Computed values

Within PBEsol, the band of the rock of NH2 bonded to Al (mixed with the Al-N stretch of NH2 bonded to Al; the lower in wavenumber of 2 such; 2 modes per cell) at the reacting site before the step N-H* + N-Hf(NH2)3* → (N)2Hf(NH2)2* + NH3 (earlier: HfCl4 binds at N-H and loses Cl as HCl, then NH3 replaces the grafted group's Cl with NH2, releasing HCl (three times)) on (NH₂ + H)/AlN(10-10) at full coverage (one NH₂ atop each surface Al, one H atop each surface N) (0.9 nm² cell) (remark: not checked against measurements; another conformer than in r2SCAN+rVV10; rough, from few k-points) is found to have a total in-plane IR intensity per cell (both components added) of 540 km/mol.
The etch step (*Si)2(*SiH)Si• + PF5(g) → (*Si)2(*SiH)SiF + PF4(g) (the dangling bond taking F from PF5) on Si(100)(2×1) with two H atoms per dimer (one on each Si) (1.18 nm² cell) was studied in HSE06-D3(BJ)//r²SCAN+rVV10 (remark: not checked against measurements; other bonds change too), where its relative energy of the separated products (separated reactants = 0) equals -0.18 eV, its reaction energy from separated reactants to adsorbed products equals -0.52 eV and its E_des of the gaseous product equals 0.35 eV.
A complex of a substitutional Ge impurity at the Si site and a substitutional Hf impurity at the Si site in alpha-quartz SiO₂ (charge -1, spin 1/2, about C1 symmetry, nucleus: O with 1 Si at 1.59 Å and 1 Ge at 1.83 Å, 1.83 Å from the atom with the most spin) was studied in r²SCAN on HSE06 geometries (remark: a lower, rearranged state exists), where its ¹⁷O NQCC equals -4.43 MHz and its site spin magnetisation (Voronoi-cell integration) equals 0.133 electrons.
Within r²SCAN on r²SCAN+rVV10 geometries, a C atom (in C3NiO3; bonded to O and Ni; one of 3 alike) of the adsorbed product of the step Ni(CO)4 → Ni(CO)3* + CO on β-Si₃N₄(0001) surface with 6.0 NH₂ and 6.0 NH groups per nm² (coverage 0.67 per nm²) (remark: the product may have lower forms) is found to have a ground-state partial charge on C from Bader analysis of 0.95 e and a CLS_max − CLS_min for C 1s over like atoms (initial state) of 0.14 eV.
CH₃ on Ir(211) at an initial Cp coverage of 1.6 nm⁻² (1.82 nm² cell) was studied in RPBE//rev-vdW-DF2 (remark: the same calculation in rev-vdW-DF2 missed its lab check on clean surfaces), where its binding energy to the surface (negative if bound) equals -2.04 eV.
Within rev-vdW-DF2, an ordered monolayer of the alcohol C4H10O (R-OH → RO* + H*, R = butyl, H* on a surface anion) on unpassivated (110) face of rutile-structured SnO₂ (4.66 molecules per nm², 2 per cell) (remark: this kind of calculation missed its lab check; sensitive to the slab's thickness; such changes were mostly too negative; protons moved, so the layer isn't quite the equation's product) is found to have a Φ_coated − Φ_uncoated (step in E_vac at zero band bending) of -2.18 eV.
a 3-atom Ti cluster on hydroxylated α-Al2O3(0001), with 15.3 bridging OH per nm² (lowest form found, including any reaction with the surface) was studied in PBEsol (remark: the same calculation in r2SCAN+rVV10 missed its lab check; it reacts with the surface, and a lower structure may well be missing), where its energy per atom relative to the bulk metal equals 0.06 eV.
Within optB88-vdW//rev-vdW-DF2, the reaction Ru(EtCp)(dmpd)* → Ru(EtCp)* + dmpd* on Ru(10-15) precovered with 5.9 CO per nm² (1.69 nm² cell, dmpd: 2,4-dimethylpentadienyl) (remark: the same calculation in rev-vdW-DF2 missed its lab check on clean surfaces' barriers; the barrier may be too high, as the path starts above the reactants' lowest state; only an estimate, as no saddle converged) is found to have a reaction barrier measured from the adsorbed reactant of 0.32 eV.
Vacancy-assisted Pt migration in trigonal Ni₂Al₃ (P-3m1) (on Al's site, paired with a vacancy of Al) was studied in PBEsol on r²SCAN geometries (remark: not checked against measurements; the host rearranges differently round the pair and the lone vacancy; in the lowest pair an atom of Ni has filled the Al vacancy and left its own site empty), where its solute–vacancy binding energy (positive = attractive) equals 0.60 eV.
An O atom (bonded to 2 Ga and 1 Zn; 3.07 Å from the defect) at an O vacancy (charge +2; the missing O was bonded to 2 Ga and 1 Zn; nearest metals Ga at 1.8 Å, Zn at 2.3 Å, Ga at 2.4 Å, Ga at 3.1 Å and Ga at 3.1 Å) in amorphous GaZnO_x (Ga/Zn = 2/1) was studied in r2SCAN (remark: not checked against measurements; a learned potential made the glass; without the cell's charged background, about 0.2 eV higher per unit of positive charge; with the core hole its sign may differ), where its O 1s binding energy shift without final-state effects, relative to the O average in the defect-free film equals -0.37 eV and its initial-state O 1s core-level binding energy shift relative to the same atom in the defect-free structure equals 0.27 eV.
An N atom (in C8H24N4Ta; bonded to 2 C and Ta; N-C 1.44 to 1.46 Å, N-Ta 2.10 Å; one of 2 alike) of the adsorbed product of the step O-H* + Ta(NMe2)5 → O-Ta(NMe2)4* + HNMe2 on hydroxylated (0001) surface of wurtzite ZnO with 5.6 bridging OH groups per nm² (coverage 0.92 per nm²) was studied in r²SCAN ΔSCF on r²SCAN+rVV10 geometries (remark: its lab check passed, but had no case like this; the slab has an unscreened polarization field; the slab's own field lowers the top's lines by roughly 0.2 eV against the substrate's; the product may have lower forms), where its N 1s binding energy (referenced to the vacuum level of the adsorbate-free surface, calibrated to one measured line) equals 400.26 eV.
Within r²SCAN ΔSCF on r²SCAN+rVV10 geometries, a surface Co atom (bonded to 9 Co, and to O of the adsorbate; 0.1 Å above the adsorbate-free surface's top heavy atom; one of 3 alike) beside the adsorbed product of the step MoO2Cl2 → MoO2Cl* + Cl* on adsorbate-free Co(0001) (coverage 1.19 per nm²) (remark: its lab check passed, but had no case like this; the product may have lower forms; about the mean of a spin-split line) is found to have a ΔBE(Co 2p3/2) vs. the substrate peak of -0.09 eV, a Co 2p3/2 CLS in the initial-state approximation, relative to the substrate peak of -0.12 eV and a final-state term of ΔEB(Co 2p3/2) relative to the substrate peak of 0.03 eV.
The etch reaction LaF3(s) + 3 Htfac(g) → La(tfac)3(g) + 3 HF(g) (tfac = trifluoroacetylacetonate) of bulk LaF3 (P-3c1) was studied in rev-vdW-DF2//r²SCAN+rVV10 (remark: only r2SCAN+rVV10 has a lab check's verdict), where its overall reaction energy, normalised to the number of atoms removed equals 3.28 eV.
H diffusion along the Rh(111)/N-terminated WC-type TaN(0001) coincidence interface (matched at 16:13 surface cells, rotated by 13.9°, TaN strained by 1.5% and 1.5%) was studied in PBEsol (remark: the same calculation in r2SCAN missed its lab check; an idealized interface), where its energy of substitutional H above the most favourable H configuration there equals 0.06 eV and its relative energy of interstitial H, referenced to the most stable H state there equals 0.00 eV.
Al on Zr's site next to Sc on Hf's site in HfZrO4 (Pc) (polar orthorhombic phase, Hf and Zr in alternate (001) planes, charge -1, spin 1/2, about C1 symmetry, nucleus: Zr with 7 O at 2.03 to 2.31 Å, 4.72 Å from the atom with the most spin) was studied in PBEsol on HSE06 geometries (remark: this charge is never the stable one; the isotropic part lacks core polarization), where its ⁹¹Zr dipolar hyperfine term T (A∥ = a_iso + 2T) equals -1.11 MHz.
A C atom (bonded to 3 H, and to Ti of the surface) of intact adsorbed CH3 on bare, unpassivated (100) TiN (coverage 0.86 per nm²) was studied in r²SCAN ΔSCF on r²SCAN+rVV10 geometries (remark: not checked against measurements), where its carbon 1s chemical shift (initial-state part, relative to carbon bonded to 4 H in CH₄ vapour, after adding the work function of the surface without adsorbates) equals -1.59 eV.